DFT results

formula  method  shortest interfacial Si–Ti bond, adsorbate Si to surface Ti [Å]  d_min(Si_ads-Si_surf) [Å]  shortest interfacial I–Si bond, adsorbate I to surface Si [Å]  length of the longest Cl-Si bond within the adsorbed species [Å]  intramolecular Si–I bond length of the adsorbed species [Å]
SiCl2I adsorbed on Si-terminated TiSi2(111) (Strukturbericht C54)  rev-vdW-DF2  2.57  2.81  2.95  2.12  2.65